Computed values

TaPt6Ga intermetallic (P4/mmm, tetragonal); PET-MAD-S 1.6 (machine-learned potential); formation enthalpy: -0.63 eV/atom
Ba2Ag2HfS5 (barium silver hafnium sulfide) (C2/m, monoclinic); r²SCAN+rVV10; formation enthalpy: -1.65 eV/atom